DFT results

SiGe in P3m1, No. 156
functional: r²SCAN
shear modulus (VRH average): 63.04 GPa
Young's modulus E in the Hill approximation: 152.1 GPa
c11: 178.4 GPa
c12: 46.05 GPa
c13: 34.83 GPa

Rh2Th in Fd-3m, No. 227
functional: SevenNet-0 (machine-learned potential)
shear modulus (VRH average): 14.67 GPa
Young's modulus E in the Hill approximation: 42.69 GPa
c11: 161.4 GPa
c12: 157.2 GPa
c44: 39.27 GPa
Voigt-Reuss-Hill Poisson ratio ν_VRH: 0.455

NbHfCN in P4/mmm, No. 123
functional: PET-OMat-S (machine-learned potential)
shear modulus (VRH average): 166.7 GPa
Young's modulus E in the Hill approximation: 412.7 GPa
c11: 450.0 GPa
c12: 196.3 GPa
c13: 111.1 GPa
c33: 626.7 GPa

rock-salt GeS in Fm-3m
functional: GGA-PBEsol
shear modulus (VRH average): 54.27 GPa
Young's modulus E in the Hill approximation: 130.6 GPa
c11: 202.7 GPa
c12: 8.77 GPa
c44: 36.03 GPa
Voigt-Reuss-Hill Poisson ratio ν_VRH: 0.203

Ge2SnSiO8 in Pmmm, No. 47
functional: SevenNet-0 (machine-learned potential)
shear modulus (VRH average): 113.5 GPa
Young's modulus E in the Hill approximation: 289.6 GPa
Voigt-Reuss-Hill Poisson ratio ν_VRH: 0.276
longitudinal wave velocity of the polycrystalline aggregate: 7.972 km/s
transverse acoustic velocity v_T in polycrystalline form: 4.433 km/s
Debye temperature from elastic constants: 680.8 K

Hg2SSe in P3m1, No. 156
functional: PET-OMat-S (machine-learned potential)
shear modulus (VRH average): 14.71 GPa
Young's modulus E in the Hill approximation: 39.77 GPa
c11: 64.26 GPa
c12: 37.24 GPa
c13: 30.48 GPa
c33: 77.15 GPa

cubic TiBaO3
functional: PW91
shear modulus (VRH average): 107.3 GPa
Young's modulus E in the Hill approximation: 264.8 GPa
c11: 286.0 GPa
c12: 106.4 GPa
c44: 120.8 GPa
expt.: Young's modulus 120 GPa (cubic, ceramic, above Tc), C11 214 GPa (cubic), C12 140 GPa (cubic), C44 108 GPa (cubic, single crystal, paraelectric phase); TiBaO3 (tetragonal, P4mm): shear modulus 67 GPa (polycrystal, 293 K, isotropic average from single-crystal data)

Al3Ga2InSb6 in Cm, No. 8
functional: SevenNet-l3i5 (machine-learned potential)
shear modulus (VRH average): 16.80 GPa
Young's modulus E in the Hill approximation: 43.87 GPa